DFT results

AgF$_{6}$MgNa$_{2}$ (P2$_{1}$/c) | DFT (r2SCAN) | mean Bader charge (Na): 0.91 e | mean Bader charge (Ag): 1.26 e | mean Bader charge (Mg): 1.79 e | mean Bader charge (F): -0.81 e
CaCsF$_{6}$Pu (Imma) | r2SCAN+U | mean Bader charge (Cs): 0.94 e | mean Bader charge (Ca): 1.68 e | mean Bader charge (Pu): 2.31 e | mean Bader charge (F): -0.82 e
Sr2Au4In5 (Immm) | DFT (r2SCAN) | mean Bader charge (Sr): 1.38 e | mean Bader charge (Au): -0.88 e | mean Bader charge (In): 0.15 e
Zr5Zn2Bi (I4/mcm) | DFT (r2SCAN) | mean Bader charge (Zr): 0.98 e | mean Bader charge (Zn): -1.57 e | mean Bader charge (Bi): -1.78 e
Fe5Ni2 (I4/mmm) | DFT (r2SCAN) | mean Bader charge (Fe): 0.10 e | mean Bader charge (Ni): -0.24 e
C$_{4}$H$_{10}$BaN$_{8}$O$_{6}$ (P$\bar{1}$) | r2SCAN+rVV10 | mean Bader charge (Ba): 1.70 e | mean Bader charge (C): 1.45 e | mean Bader charge (O): -1.28 e | mean Bader charge (N): -0.64 e | mean Bader charge (H): 0.53 e
Ti2Te (Cmcm) | DFT (r2SCAN) | mean Bader charge (Ti): 0.68 e | mean Bader charge (Te): -1.36 e
Ag$_{6}$ClGdO$_{8}$ (Fm$\bar{3}$m) | DFT (r2SCAN) | mean Bader charge (Ag): 1.05 e | mean Bader charge (Gd): 2.22 e | mean Bader charge (Cl): -0.76 e | mean Bader charge (O): -0.97 e
AgHfRh$_{2}$ (P4/mmm) | DFT (r2SCAN) | mean Bader charge (Hf): 1.76 e | mean Bader charge (Rh): -0.74 e | mean Bader charge (Ag): -0.29 e
Ba2TiNbO6 (Fm-3m) | r2SCAN+U | mean Bader charge (Ba): 1.57 e | mean Bader charge (Ti): 2.23 e | mean Bader charge (Nb): 2.64 e | mean Bader charge (O): -1.33 e
CaCs$_{2}$O$_{4}$Zn$_{2}$ (C2/m) | DFT (r2SCAN) | mean Bader charge (Cs): 0.81 e | mean Bader charge (Ca): 1.55 e | mean Bader charge (Zn): 1.17 e | mean Bader charge (O): -1.37 e
Pd4PtCu7 (P-3m1) | DFT (r2SCAN) | mean Bader charge (Pd): -0.22 e | mean Bader charge (Pt): -0.32 e | mean Bader charge (Cu): 0.17 e
As$_{4}$Ca$_{3}$Cu$_{2}$Mn$_{2}$ (P$\bar{3}$m1) | DFT (r2SCAN) | mean Bader charge (Ca): 1.44 e | mean Bader charge (Mn): 0.84 e | mean Bader charge (Cu): -0.13 e | mean Bader charge (As): -1.43 e
Au$_{2}$TaV$_{2}$ (I4/mmm) | DFT (r2SCAN) | mean Bader charge (Ta): 0.11 e | mean Bader charge (V): 0.71 e | mean Bader charge (Au): -0.77 e
Sr2InAlS5 (Cmc21) | DFT (r2SCAN) | mean Bader charge (Sr): 1.56 e | mean Bader charge (In): 1.42 e | mean Bader charge (Al): 2.34 e | mean Bader charge (S): -1.38 e
Br$_{6}$CoMg$_{2}$ (P$\bar{3}$1m) | r2SCAN+U+rVV10 | mean Bader charge (Mg): 1.71 e | mean Bader charge (Co): 1.14 e | mean Bader charge (Br): -0.76 e
AgAuTe2 (P4/mmm) | DFT (r2SCAN) | mean Bader charge (Ag): 0.18 e | mean Bader charge (Au): -0.21 e | mean Bader charge (Te): 0.01 e
melilite-type MnO$_{7}$Si$_{2}$Sr$_{2}$ | r2SCAN+U | mean Bader charge (Sr): 1.67 e | mean Bader charge (Mn): 1.51 e | mean Bader charge (Si): 3.30 e | mean Bader charge (O): -1.64 e
Ca$_{2}$Ge$_{3}$Pd$_{4}$Zn (P$\bar{4}$m2) | DFT (r2SCAN) | mean Bader charge (Ca): 1.45 e | mean Bader charge (Pd): -0.76 e | mean Bader charge (Zn): 0.26 e | mean Bader charge (Ge): -0.04 e
AuSb$_{2}$Y$_{6}$ (P$\bar{6}$2m) | r2SCAN+rVV10 | mean Bader charge (Y): 1.28 e | mean Bader charge (Au): -3.18 e | mean Bader charge (Sb): -2.26 e
barium magnesium carbonate (R$\bar{3}$) | DFT (r2SCAN) | mean Bader charge (Ba): 1.69 e | mean Bader charge (Mg): 1.79 e | mean Bader charge (C): 2.38 e | mean Bader charge (O): -1.37 e
B$_{3}$Ta (C2/m) | DFT (r2SCAN) | mean Bader charge (Ta): 1.53 e | mean Bader charge (B): -0.51 e
Cu$_{2}$F$_{6}$Pd (C2/c) | r2SCAN+U | mean Bader charge (Cu): 1.41 e | mean Bader charge (Pd): 1.20 e | mean Bader charge (F): -0.67 e
Ba2TaVS6 (C2/m) | DFT (r2SCAN) | mean Bader charge (Ba): 1.55 e | mean Bader charge (Ta): 2.20 e | mean Bader charge (V): 1.55 e | mean Bader charge (S): -1.14 e
KPtRbS$_{2}$ (Imm2) | r2SCAN+rVV10 | mean Bader charge (Rb): 0.78 e | mean Bader charge (K): 0.80 e | mean Bader charge (Pt): 0.06 e | mean Bader charge (S): -0.82 e
BaCu$_{2}$Ge$_{2}$La (P$\bar{3}$m1) | DFT (r2SCAN) | mean Bader charge (Ba): 1.25 e | mean Bader charge (La): 1.58 e | mean Bader charge (Cu): -0.38 e | mean Bader charge (Ge): -1.04 e
Cu$_{2}$MgRh (I$\bar{4}$m2) | DFT (r2SCAN) | mean Bader charge (Mg): 1.59 e | mean Bader charge (Rh): -1.06 e | mean Bader charge (Cu): -0.26 e
BiCu6Se6 (Pnma) | DFT (r2SCAN) | mean Bader charge (Bi): 1.06 e | mean Bader charge (Cu): 0.41 e | mean Bader charge (Se): -0.59 e
C10H10N4OS (P-1) | r2SCAN+rVV10 | mean Bader charge (C): 0.28 e | mean Bader charge (H): 0.18 e | mean Bader charge (O): -1.22 e | mean Bader charge (N): -0.84 e | mean Bader charge (S): -0.01 e
Ge$_{4}$Rh (P3$_{1}$21) | DFT (r2SCAN) | mean Bader charge (Rh): -0.66 e | mean Bader charge (Ge): 0.16 e
quadruple perovskite Cu$_{3}$Fe$_{4}$O$_{12}$Y (Im$\bar{3}$) | r2SCAN+U | mean Bader charge (Y): 2.26 e | mean Bader charge (Cu): 1.30 e | mean Bader charge (Fe): 1.93 e | mean Bader charge (O): -1.16 e
AlBaOSr$_{2}$ (P4/mmm) | r2SCAN+rVV10 | mean Bader charge (Ba): 1.07 e | mean Bader charge (Sr): 1.29 e | mean Bader charge (Al): -2.11 e | mean Bader charge (O): -1.54 e